VP2O7 (P21/m) was studied in DFT-PBE, where its density equals 3.51 g/cm³, its energy above competing phases equals 182 meV/atom and its cohesive energy equals 5.44 eV/atom. SnCuSc (P6$_3$mc) (no spin) was studied in DFT-r2SCAN, where its density equals 6.59 g/cm³, its cohesive energy equals 4.32 eV/atom and its states at Fermi level equals 0.15 per eV per atom. KBaMg3As3 (P3m1) was studied in r²SCAN+rVV10, where its density equals 3.51 g/cm³, its energy above competing phases equals 108 meV/atom and its cohesive energy equals 3.16 eV/atom. Within DFT-PBE, VMnF$_5$ (C2/c) is found to have a density of 3.50 g/cm³, an energy above competing phases of 24 meV/atom and a cohesive energy of 4.77 eV/atom. Within r²SCAN+rVV10, Cs2LiAuCl6 (C2/m) is found to have a density of 4.09 g/cm³, an energy above competing phases of 23 meV/atom and a cohesive energy of 3.08 eV/atom. Within r²SCAN+rVV10, OsMg$_2$H$_4$ (Cmcm) is found to have a density of 5.74 g/cm³, an energy above competing phases of 3 meV/atom and a cohesive energy of 3.43 eV/atom. YAlTe3 (I-4m2) was studied in rev-vdW-DF2, where its density equals 4.94 g/cm³ and its energy above competing phases equals 95 meV/atom. Within r²SCAN+U, Mn$_3$F$_8$ (C2) is found to have a density of 3.30 g/cm³. Within DFT-r2SCAN, LaRhN (P42/mmc) is found to have a density of 7.87 g/cm³, an energy above competing phases of 1 meV/atom, a cohesive energy of 5.73 eV/atom and a states at Fermi level of 0.31 per eV per atom. SnCaSr (P$\bar{6}$2m) was studied in DFT-PBE, where its density equals 3.84 g/cm³, its energy above competing phases equals 26 meV/atom, its cohesive energy equals 2.89 eV/atom and its states at Fermi level equals 0.03 per eV per atom. Na2C2 (I41/amd) was studied in DFT-r2SCAN, where its density equals 1.16 g/cm³, its energy above competing phases equals 256 meV/atom and its cohesive energy equals 4.09 eV/atom. In experiments on Na2C2 (I41/acd), the density is 1.575 g/cm³ (288 K). Sn$_2$AcBa (Fm$\bar{3}$m) was studied in r²SCAN+rVV10, where its density equals 7.06 g/cm³, its energy above competing phases equals 193 meV/atom, its cohesive energy equals 3.92 eV/atom and its states at Fermi level equals 0.65 per eV per atom. Within DFT-r2SCAN, RbMoAs (P63/m) is found to have a density of 4.68 g/cm³, a cohesive energy of 3.43 eV/atom and a states at Fermi level of 0.00 per eV per atom. Y5Tl3 (P63/mcm) was studied in DFT-r2SCAN, where its density equals 7.49 g/cm³, its energy above competing phases equals 10 meV/atom, its cohesive energy equals 3.82 eV/atom and its states at Fermi level equals 1.08 per eV per atom. Within DFT-r2SCAN, CuLiTe (F$\bar{4}$3m) is found to have a density of 5.48 g/cm³, an energy above competing phases of 77 meV/atom and a cohesive energy of 3.14 eV/atom. K$_2$C$_2$ (Pnma) was studied in DFT-r2SCAN, where its density equals 1.78 g/cm³ and its cohesive energy equals 4.08 eV/atom. In experiments on K2C2 (I41/acd), the density is 1.62 g/cm³ (X-ray). Within r²SCAN+rVV10, SnThS$_3$ (Pnma) is found to have a density of 5.17 g/cm³, an energy above competing phases of 131 meV/atom and a cohesive energy of 5.30 eV/atom. Within DFT-r2SCAN, Ti$_2$LaLiO$_6$ (R32) is found to have a density of 4.99 g/cm³, an energy above competing phases of 70 meV/atom and a cohesive energy of 6.49 eV/atom. Within r²SCAN+rVV10, ZnBeHf (Immm) is found to have a density of 9.52 g/cm³, an energy above competing phases of 48 meV/atom, a cohesive energy of 4.30 eV/atom and a states at Fermi level of 0.49 per eV per atom. Sr2PdO3 (Immm) was studied in r²SCAN+rVV10, where its density equals 6.13 g/cm³, its energy above competing phases equals -39 meV/atom and its cohesive energy equals 5.15 eV/atom. Experiment gives it a density of 6.06 g/cm³ (X-ray density, X-ray powder diffraction). Within DFT-r2SCAN, Cu$_2$KF$_6$ (I4$_1$md) is found to have a density of 3.60 g/cm³, a cohesive energy of 3.64 eV/atom and a states at Fermi level of 0.123 per eV per atom. Hf3Ta3NiGa2 (P-62m) was studied in DFT-r2SCAN, where its density equals 13.22 g/cm³, its energy above competing phases equals 74 meV/atom, its cohesive energy equals 6.26 eV/atom and its states at Fermi level equals 0.63 per eV per atom. CuLuSrTe$_3$ (Cmcm) was studied in DFT-r2SCAN, where its density equals 6.72 g/cm³, its energy above competing phases equals -6 meV/atom and its cohesive energy equals 4.16 eV/atom. Within r²SCAN+U, NaAlCrF6 (P42nm) is found to have a density of 3.40 g/cm³.